| compound | space group | system | theory | remark | result |
|---|---|---|---|---|---|
| amorphous mixed oxide of indium, gallium and zinc in the atomic proportions 1:2:1 | - | Zn atom (bonded to 4 O; to 3 O without the defect; 2.72 Å from the defect) at an O vacancy holding two H (charge +2; as one H on metal and a hydroxyl; the missing O was bonded to 2 Ga and 1 Zn; nearest metals Ga at 1.7 Å, Zn at 2.1 Å, Ga at 2.9 Å, Ga at 3.1 Å and Zn at 3.3 Å) | LAK on r2SCAN geometries | such values missed their lab check; a learned potential made the glass; includes a lasting rearrangement of the glass | ⁶⁷Zn quadrupole coupling constant (C_Q) 36.6 MHz |
| non-polar orthorhombic (Pbcn) Hf0.5Zr0.5O2 with Sr on 6.25% of the cation sites and Nb on 12.5% of the cation sites | - | stress-free, one quasi-random Hf13Zr13Nb4Sr2O64 cell | DFT-PBEsol | not checked against measurements | minimum pseudocubic lattice parameter 4.996 Å; middle pseudocubic lattice parameter 5.168 Å; long-axis lattice parameter of the pseudocubic cell 5.571 Å |
| Pd_Zr defect 4.6 Å beneath the Si-terminated (021) surface of ZrSi2 | - | in the c < a < b setting | BEEF-vdW on rescaled rev-vdW-DF2 geometries | the same calculation in rev-vdW-DF2 missed its lab check on pure metals | formation energy of substitutional Pd on the Zr site (referenced to the elemental solids) 2.97 eV |
| 4H-silicon carbide | - | Cl atom occupying a C lattice site adjacent to a B atom occupying a C lattice site, 4H polytype, charge -1, spin 1/2, on the hexagonal site of C and the quasi-cubic site of C, about C1 symmetry, nucleus: Si with 3 C at 1.83 to 1.84 Å, 1 Cl at 2.45 Å and 3 Si at 2.64 to 2.65 Å, with the most spin | DD-PBE0 on HSE06 geometries | - | net spin within the atom's Voronoi cell 0.311 electrons |
| thermal ALD cycle NiCl2/purge/O2/purge/NH3/purge for Ni growth on Ni(111) | - | doses: 10 Pa for 2 s then 100 Pa for 10 s then 100 Pa for 10 s, with 5 s purges | a mean-field microkinetic model on rev-vdW-DF2 (worse than guessing on published processes) | this model missed its lab check; growth may be false or begin too cold, as the functionals may put it too far downhill; may miss an oxide, with no Hubbard U; saturation is unsure, as dense layers rebuild the surface; by-products leave only because the model's crowding weakens their binding; self-limited growth, with solid Ni3N (which is unstable to its elements at 300 °C, and so stands for an impure film) favoured; growth may be false, as a reactant would probably just condense | net number of Ni atoms deposited per unit area per cycle at 200 °C 0.47 atoms/nm² |
| Ti-doped monoclinic ZrO2 (P21/c) with 12.5% of cation sites substituted | - | in-plane lattice fixed to the polar phase's (001) plane at -2% biaxial strain, most stable orientation of this phase, one Zr28Ti4O64 special quasirandom structure | DFT (r2SCAN) | not checked against measurements | total energy difference with respect to the Pca2_1 ferroelectric film -46.4 meV per formula unit |
| the reaction SiH2OC(CH3)(CHC(CH3)(O))* → acac* + SiH2* on Co/Si-terminated CoSi2(110) | - | acac: acetylacetonate | r2SCAN+rVV10//rev-vdW-DF2 | not checked against measurements | ΔrE for separately adsorbed species 0.32 eV |
| TaN | P-62m | La migration by the vacancy mechanism, on Ta's site, paired with a vacancy of Ta, rich limits set by the pure elements or spontaneous vacancies, ignoring other compounds | PBEsol on r2SCAN geometries | the same calculation in r2SCAN missed its lab check; may not be converged with the cell's size; a structure wasn't relaxed in its final electronic state; diffusion in real samples may be far faster | Ta-rich activation energy for diffusion via equilibrium vacancies 7.84 eV; N-rich activation energy for diffusion via equilibrium vacancies 5.15 eV |
| alpha-alumina | - | Mg atom occupying an Al lattice site adjacent to a Hf atom occupying an Al lattice site, charge 0, atom: Mg with 6 O at 1.90 to 2.14 Å, part of the defect | r2SCAN ΔSCF | such values missed their lab check, which had only other elements; the frozen core may make Mg's shifts 10 to 20% too large | ΔEB(Mg 2p) relative to Mg_Al (q = -1) 0.57 eV; initial-state component of the Mg 2p XPS chemical shift, referenced to magnesium substituting for aluminum in the -1 charge state 0.61 eV; final-state contribution to the Mg 2p core-level shift relative to Mg on the Al site in charge state -1 -0.04 eV |
| bare Pt(111) surface | - | C atom (in C11H10Co2O5; bonded to O and Co; C-O 1.14 Å, C-Co 1.72 Å) of the adsorbed product of the step CCTBA → CO* + C11H10Co2O5* (CCTBA dissociates at its Co-C bond), surface concentration Γ = 0.94 nm⁻² | r2SCAN+rVV10 | the program warned about the relaxation's electronic state; the product may have lower forms | height h above the top non-H atom of the adsorbate-free slab 3.7 Å |
| aqueous cleavage of the Si-P bond of SiH2(OH)-PH2 (a cluster model of phosphorus-doped silicon) by acid hydrolysis with H3O⁺ | - | direct mechanism with no adduct intermediate, 3 additional explicit waters, etchant concentration 1 mol/L | LC-ωPBE-D3(BJ)/SMD//B3LYP-D4 | this method missed its lab check; the change with temperature is unreliable; probably too high, as the hydronium must stay beside the bond | log10 of the reaction rate per bond in 1/s from the Eyring equation at 80 °C with 1 M etchant 0.9; log10 of the reaction rate per bond in 1/s from the Eyring equation at 160 °C with 1 M etchant 1.5 |
| amorphous In-Ga-Zn oxide (In:Ga:Zn = 1:1:4) | - | O atom (neighbours Ga at 1.82 Å (which has 4 O), Zn at 1.90 Å (3 O), Zn at 1.95 Å (4 O); 3.13 Å from the defect) at an O vacancy (charge 0; the missing O was bonded to 3 Zn; nearest metals Zn at 1.6 Å, Zn at 1.7 Å, Zn at 2.1 Å, Zn at 3.0 Å and Zn at 3.0 Å) | LAK ΔSCF on r2SCAN geometries | not checked against measurements; a learned potential made the glass | ΔBE(O 1s) relative to the O mean in the defect-free film -0.16 eV |
| Zn2SnO4 | P4122 | Mg on Sn's site | hybrid DFT (HSE06) | - | minimum stable charge q_min -2 e |
| reaction Ni(iPr-amd)* → Ni* + iPr-amd* on Al-terminated NiAl(100) | - | iPr-amd: N,N'-diisopropylacetamidinate | rev-vdW-DF2 | this method missed its lab check; no saddle was found on the path | ΔE_max of the proposed path vs. adsorbed reactant 0.74 eV |
| amorphous In-Zn-O with In:Zn = 2:1 | - | O atom (bonded to 4 In; 3.53 Å from the defect) at an O vacancy holding one H (charge -1; as H on metal; the missing O was bonded to 4 In; nearest metals In at 1.7 Å, In at 2.4 Å, In at 2.5 Å, In at 2.5 Å and Zn at 2.8 Å) | DFT (r2SCAN) | such values missed their lab check; a learned potential made the glass; it may ionize in a larger cell; metals trap two of the electrons, and in HSE06 such forms are almost never as stable as charge +1; includes a lasting rearrangement of the glass; the sign means little, as η is near 1 | ¹⁷O quadrupolar coupling constant C_Q -2.56 MHz; electric field gradient asymmetry parameter 0.99 |
| chlorine-passivated germanium (001) surface with 2×1 periodicity | - | neutral Te atom on Ge's site, in-plane supercell area 1.28 nm² | r2SCAN+rVV10 | this method missed its lab check | E(top layer) − E(layer 9) -1.76 eV; E(layer 2) − E(layer 9) -1.25 eV; segregation energy from the ninth to the third atomic layer (between the dimer rows), negative if favourable -0.27 eV; E_seg(9→4), inter-row site, negative = favourable -0.25 eV; E_seg, 9th → 4th layer, under a dimer row (negative if favorable) 0.01 eV; energy change on moving the atom from the ninth to the sixth layer -0.04 eV |
| Pt monomer at a close-packed step on Ta(110) | - | - | transition-state theory on r2SCAN+rVV10 with PBEsol's prefactor | this method missed its lab check on barriers; the program warned about an electronic state; the slab's magnetism may be an artefact | hop frequency per pathway for crossing the descending step at 25 °C 7.6e-09 s⁻¹; hop frequency per pathway for crossing the descending step at 100 °C 8.7e-05 s⁻¹; hop frequency per pathway for crossing the descending step at 250 °C 3.7 s⁻¹; hop frequency per pathway for crossing the descending step at 400 °C 1300 s⁻¹ |
| the aqueous cleavage of the Si-N bond of Si(OSiH3)2(NH2)-NHSiH3 (a cluster model of silicon oxynitride) by two HF | - | 3 further explicit waters, etchant at 1 mol/L, its parts already together, associative path | ωB97M-V/SMD//B3LYP-D4 | this method missed its lab check; the change with temperature is unreliable; probably overstates the barrier, as another protonated group would leave first; rough, as its top isn't a saddle; ωB97M-V's Si-N barriers are far below those from measured etch rates | Gibbs free energy barrier at 80 °C (largest rise from the reactants or any preceding minimum) 24.1 kJ mol⁻¹; log10 of the reaction rate per bond in 1/s from the Eyring equation at 80 °C with the preassociated etchant complex at 1 M 9.3 |
| intermediate in the aqueous cleavage of the Si-O bond of SiF-O at a bridgehead of the cage Si(OSiH2O)3SiH (a cluster model of SiO2) by F⁻ | - | 3 further explicit waters, etchant at 1 mol/L, associative path; at this point: adduct | ωB97M-V/SMD//B3LYP-D4 | - | bond order (Wiberg) of the Si–O linkage to the departing fragment 0.53; intrinsic atomic orbital (IAO) charge on the Si center 1.94 e; leaving O atom charge (IAO) -1.01 e |
| solution-phase (aqueous) cleavage of Si-O in Si(OH)3-OH by the OH⁻ ion | - | microsolvated with 1 extra H2O, 1 mol·L⁻¹ etchant, associative (via adduct) | B3LYP-D4/C-PCM | this method missed its lab check; with so few waters the barrier may be far off | free-energy increase ΔG at 25 °C between the two states identified by ωB97M-V as setting the barrier 61.8 kJ mol⁻¹ |
| SiO2/Si(001) interface | - | Si dangling bond (backed by three O) with added S (charge -1; 2.9 Å into the amorphous SiO2 from the interface; nearest its centre are S at 1.0 Å, Si at 1.0 Å and O at 2.3 Å) in a stack | PBEsol on HSE06 geometries | atoms' shifts narrowly missed their lab check; one small model of the interface | defect-induced initial-state ΔEB(Si 2p) for one atom at a distance of 1.0 Å from the defect center -1.07 eV; defect-induced initial-state O 1s binding-energy shift averaged over 2 atoms 2.3 Å from the defect center (lower-valued of 2 site types at that distance) -1.15 eV; defect-induced O 1s core-level binding energy shift (initial-state approximation, single atom at 2.3 Å from the defect centre, higher-valued of 2 groups there) -1.00 eV; defect-induced initial-state ΔEB(O 1s) for one atom at a distance of 3.3 Å from the defect center -1.13 eV; initial-state O 1s BE shift due to the defect for the atom with the 3rd highest of 3 distinct values 3.6 Å from its center -0.56 eV; defect-induced initial-state O 1s binding-energy shift for one atom 3.6 Å from the defect center (2nd highest value among 3 site types at that distance) -0.48 eV |
| V_O plus 2 N replacing 2 neighboring O, near the a-La2O3/a-SiO2 heterointerface | - | within non-crystalline La2O3, 1.8 Å from interface no. 1 | hybrid DFT (HSE06) | one site in one model; involves a charge at which two N have bonded as N2 or its anion; the defect moves or rebonds away from this site | total spin moment in charge state +3 1 Bohr magnetons; maximum Hirshfeld spin moment on a single atom (N), charge state +3 0.37 Bohr magnetons |
| thermal ALD of MoSi2 on Si-terminated hexagonal MoSi2(10-11) from Mo(N(CH3)2)4, then SiH4, then H2 | - | doses: 10 Pa for 2 s then 100 Pa for 10 s then 100 Pa for 10 s, with 5 s purges | a mean-field microkinetic model on optB88-vdW//rev-vdW-DF2 (worse than guessing on published processes) | this model missed its lab check; growth from the precursor alone may be false; the model has no sink for the precursor's carbon, so any that stays limits growth; saturation is unsure, as dense layers rebuild the surface; unlimited, CVD-like growth from an endless supply of gas, off the film's composition, with solid MoC favoured; the amount may depend on the film's assumed reach; the precursor alone deposits more if its residues can form a compound | net number of Mo atoms deposited per unit area per cycle at 300 °C 2800 atoms/nm²; net number of Si atoms deposited per unit area per cycle at 300 °C 2800 atoms/nm² |
| ordered In0.25Al0.75As | #215 | Ba atom occupying an In lattice site, ordered phase of the alloy | DD-RSH-CAM | this method missed its lab check | (0/+1) defect level above the top of the valence band 0.50 eV; (0/+1) defect level below the bottom of the conduction band 1.76 eV; (−1/0) defect level above the top of the valence band 0.97 eV; (−1/0) defect level below the bottom of the conduction band 1.28 eV |